DFT results

Within DD-PBE0 on HSE06 geometries, Hf on In's site next to a vacancy of Ga in InGaZnO4 (P2/m) (Ga and Zn ordered in rows, charge -1, spin 1/2, on the In site with 6 O at a mean 2.19 Å, about C1 symmetry, nucleus: In with 6 O at 2.13 to 2.22 Å, 4.87 Å from the atom with the most spin) is found to have an indium-115 quadrupole coupling constant eQV_zz/h of 179 MHz and a Voronoi spin population of the atom of 0.000 electrons.
An Ag interstitial defect in ordered In0.125Al0.875N (#8) (ordered phase of the alloy) was studied in DFT-HSE06 (remark: a lower state may be missing; a charge may not be stable; this method missed its lab check on levels), where its zero-phonon line (ZPL) for electron capture at q = +2 equals 4.27 eV, its dFC (electron capture, initial charge state +2) equals 0.53 eV, its mean energy of the phonons coupled to electron capture by a center of charge +2 equals 73 meV, its lower-bound Huang-Rhys factor for capture of an electron by the defect with charge +2 equals 7.3, its classical barrier for electron capture by multiphonon emission at a center of charge +2 equals 6.63 eV and its peak emission energy Eem for electron capture at charge +2 (if radiative) equals 3.74 eV.
Within transition-state theory on rev-vdW-DF2//r2SCAN+rVV10, the reaction WF6 → WF5* + F* at a full inhibitor layer of acetic acid (bound by AcOH + OH* → C2H3O2* + H2O; 5.4 per nm²) on amorphous Al2O3 with 7.2 OH per nm² (1.11 nm² cell, gas at 10 Pa) (remark: not checked against measurements; from a constrained structure, not a true saddle; one patch of a glass that a learned potential made; other bonds change too; the product can fall back, so it assumes a further step that takes 1 s; the reference layer relaxed to a lower form; the slab has a lower form; with estimated vibrations) is found to have a log10 of the site-normalised net rate (s⁻¹) at 250 °C, parallel reactions not considered of -18.8, a log10 of the site-normalised net rate (s⁻¹) at 400 °C, parallel reactions not considered of -17.6 and a log10 of the site-normalised net rate (s⁻¹) at 550 °C, parallel reactions not considered of -16.7.
Within transition-state theory on r2SCAN-D4//PBE0-D3(BJ), the gas-phase reaction TaF5 + H2O → TaF4(OH) + HF (remark: not checked against measurements; the saddle lies below the separated products; the barrier from the reactants' complex may be much higher) is found to have a log10(k′/s⁻¹), with k′ the pseudo-first-order rate constant at 100 Pa co-reactant and 200 °C of 3.1, a log10(k′/s⁻¹), with k′ the pseudo-first-order rate constant at 100 Pa co-reactant and 300 °C of 3.1 and a log10(k′/s⁻¹), with k′ the pseudo-first-order rate constant at 100 Pa co-reactant and 400 °C of 3.1.
Within r2SCAN-D4/SMD//B3LYP-D4, acid hydrolysis of the Si–O bond in the low-k organosilicate cluster model Si(CH3)2F-OSiH3 by aqueous H3O⁺ (1 M etchant, 3 more waters treated explicitly, associative channel) (remark: this method missed its lab check; probably too high, as the hydronium must stay beside the bond) is found to have a free energy of activation ΔG_act (25 °C, max. rise from reactants or any prior minimum) of 95.4 kJ/mol and a log10(k_Eyring/s⁻¹) per bond at 25 °C with 1 mol/L etchant of -3.9.
A freestanding 1.17 nm (10-10) film of Ru (#194) (10-layer slab, Ru-terminated on both sides with an as-cut outer interlayer spacing of 0.78 Å, ordered O adlayer on the top surface at 8.7 atoms/nm²) was studied in DFT-r2SCAN (remark: magnetic here, unlike the bulk, perhaps spuriously), where its adsorption height of O relative to the highest film atom equals 0.97 Å and its minimum distance between adsorbed O and its nearest Ru neighbor equals 2.00 Å.
Al(C2H5)I adsorbate on the aluminum-terminated (001) face of θ-CuAl2 was studied in r2SCAN+rVV10//rev-vdW-DF2 (remark: the same calculation in rev-vdW-DF2 missed its lab check), where its E_form using solid Al and CH4, HI and H2 gases as references equals -0.63 eV.
Within RPBE on r2SCAN geometries, a recoiling Ge atom in SiGe (F-43m) (bonded to 4 Si, 144-atom cell at 0 K, kicked along [0.75 0.4 1], 54° from pointing at a bonded neighbour, on a line that passes 1.3 Å from the Ge atom 3.7 Å ahead, one trajectory after a recoil of 24.8 eV) (remark: not checked against measurements) is found to have a max. PE over trajectory frames (perfect lattice taken as zero) of 16.84 eV.